{"compound": "Pt4Se10Ti", "space_group": "P-3m1", "system": "neutral Pt vacancy (V_Pt) (site 1 of 2), 45-atom cell", "method": "r²SCAN+D3(BJ)", "mean radial shift ⟨Δr⟩ of the defect's first neighbours (negative if inward) [Å]": 0.041, "max. displacement of host atoms [Å]": 0.371}
{"compound": "Ca2CuGe2", "space_group": "C2/m", "system": "(010) surface, 8.6 Å film", "method": "DFT-PBEsol", "electron work function [eV]": 3.4}
{"compound": "CoFeRh2 (100)", "space_group": "I-4m2", "system": "5.5 Å film", "method": "DFT-PBEsol", "magnetic moment per atom [μB/atom]": 1.4}
{"compound": "La2Ir2Ni", "space_group": "Immm", "method": "DFT (r2SCAN)", "atomic volume [Å³ per atom]": 21}
{"compound": "Y6P3TeSe2", "space_group": "P-1", "system": "Br substituting for Se, 1 in 6", "method": "DFT (LDA)", "remark": "doubtful: it includes the strain energy of another functional's geometry", "energy of substitution [eV]": 0.7}
{"compound": "Au3RbSi", "space_group": "R3", "system": "neutral Au vacancy (V_Au), 35-atom cell, from the pure elements", "method": "DFT (LDA)", "remark": "doubtful: it includes the strain energy of another functional's geometry", "formation energy [eV]": 0.2}
{"compound": "BaCu2GaS4", "space_group": "I-42m", "system": "(100) surface, 15.8 Å film", "method": "hybrid DFT (HSE06)", "remark": "doubtful: the cell's symmetry or starting geometry may have kept it from a lower structure", "electron work function [eV]": 5.7}
{"compound": "HgP2", "space_group": "P6_3/mmc", "system": "Ag substituting for Hg (Ag_Hg), 25% Ag", "method": "DFT-PBEsol", "N(E) within ~0.4 eV of EF [states/eV per atom]": 0.194}
{"compound": "InPd2RhSn2Y3 (010)", "space_group": "Amm2", "system": "19.9 Å film", "method": "hybrid DFT (HSE06)", "electron work function [eV]": 3.4}
{"compound": "Se3SiY4", "space_group": "I4/mmm", "method": "AM05", "N(E) within ~0.4 eV of EF [states/eV per atom]": 0.350}
{"compound": "InGa2Al3Sb2P4", "space_group": "P1", "method": "DFT (LDA)", "computed E_gap [eV]": 0.9}
{"compound": "Hf3GaN2", "space_group": "P63/mmc", "method": "MACE-MPA-0 (machine-learned potential)", "bulk modulus B [GPa]": 173}
{"compound": "Pd4Sc5Si6", "space_group": "C2/m", "system": "neutral Si vacancy (V_Si) (next to 2 Pd, 6 Sc and 1 Si), 30-atom cell", "method": "hybrid DFT (HSE06)", "N(E) within ~0.4 eV of EF [states/eV per atom]": 0.343}
{"compound": "ScHf3Pt12", "space_group": "P4/mmm", "system": "neutral Hf-on-Pt antisite (site 1 of 5), 32-atom cell, from the pure elements", "method": "MS1", "remark": "doubtful: it includes the strain energy of another functional's geometry", "formation energy [eV]": 1.0}
{"compound": "AgGa4Al3", "space_group": "P-1", "system": "neutral Al vacancy (12-fold site), 32-atom cell", "method": "MS1", "N(E) within ~0.4 eV of EF [states/eV per atom]": 0.381}
{"compound": "Ge4Pd3", "space_group": "R-3m", "system": "Cd substituting for Pd (Cd_Pd) (next to 7 Ge and 1 Pd), 1 in 12", "method": "hybrid DFT (HSE06)", "N(E) within ~0.4 eV of EF [states/eV per atom]": 0.321}
{"compound": "Mg4NiAu2", "space_group": "R-3m", "system": "(10-10) surface, 5.2 Å film", "method": "HSEsol", "computed E_gap [eV]": 0.0}
{"compound": "CdO8Sc4Zn", "space_group": "F-43m", "system": "neutral interstitial H atom (H_i), 28-atom cell", "method": "hybrid DFT (HSE06)", "computed widest gap in the density of states around EF [eV]": 4.400, "computed E_gap (HOMO-LUMO) [eV]": 0.000}
{"compound": "SiWZr", "space_group": "Pnma", "method": "MGGAC", "N(E) within ~0.4 eV of EF [states/eV per atom]": 0.379}
{"compound": "monoclinic GeO2 (001)", "space_group": "P2_1/c", "system": "9.6 Å film", "experimental value": "bulk GeO2 (rutile, P42/mnm): band gap 4.68 eV", "method": "MS-B86bl", "computed E_gap [eV]": 2.6}
{"compound": "AgY5", "space_group": "P4/mmm", "system": "Sc substituting for Y (Sc_Y) (site 1 of 3), 1 in 20", "method": "DFT-PBEsol", "energy of substitution [eV]": 0.1}
{"compound": "In2Mg6Zn", "space_group": "P-62m", "system": "Al substituting for Mg (Al_Mg) (12-fold site), 1 in 18", "method": "SevenNet-0 (machine-learned potential)", "energy of substitution [eV]": 0.2}
{"compound": "GeO", "system": "As substituting for O (As_O) in a sheet, 12.5% As", "method": "MGGAC", "remark": "doubtful", "electron work function [eV]": 5.3}
{"compound": "Tl2Se5", "system": "(010) film, about 12 Å thick, with Te for the outermost Se", "method": "hybrid DFT (HSE06)", "electron affinity χ [eV]": 4.1}
{"compound": "AlAu6Y (010)", "space_group": "C2/m", "system": "10.8 Å film", "method": "hybrid DFT (HSE06)", "remark": "doubtful: it includes the strain energy of another functional's geometry", "surface energy per unit area [J m-2]": 1.0}
{"compound": "IrPt3", "space_group": "Pm-3m", "system": "Rh substituting for Ir (Rh_Ir), 1 in 8", "method": "DFT (r2SCAN)", "energy of substitution [eV]": -0.4}
{"compound": "Hf2IrMn (110)", "space_group": "P4/mmm", "system": "11.2 Å film", "method": "BEEF-vdW", "remark": "doubtful: it includes the strain energy of another functional's geometry", "surface energy per unit area [J m-2]": 2.2}
{"compound": "CsCrTe2", "space_group": "R-3m", "system": "(11-20) surface, 8.3 Å film", "method": "DFT (LDA)", "computed E_gap [eV]": 0.0}
{"compound": "Ni4Au2Si7", "system": "(001) film, about 8 Å thick, with Pt for the outermost Ni", "method": "DFT-PBEsol", "average nearest-neighbour interatomic distance [Å]": 2.336, "out-of-plane distance between the outermost atoms [Å]": 6.279, "first-neighbor distance from a substitutional site to the film's host atoms [Å]": 2.322}
{"compound": "Ba2FeO6W", "space_group": "Fm-3m", "system": "Bi substituting for Fe (Bi_Fe), 1 in 4", "method": "DFT (r2SCAN)", "a [Å]": 8.258, "average nearest-neighbor distance at the 6-coordinate dopant site [Å]": 2.227, "per-atom volume change ΔV/V0 [%]": 6.231}
{"compound": "MoS3SeW", "space_group": "Cm", "system": "nanosheet, 1 layer", "method": "HSE06+D3(BJ)", "remark": "doubtful", "E_vac − E_VBM [eV]": 6.3}
{"compound": "MgNiP", "space_group": "P63/mmc", "system": "Te substituting for P, 1 in 8", "method": "PET-OMat-S (machine-learned potential)", "energy of substitution [eV]": 1.1}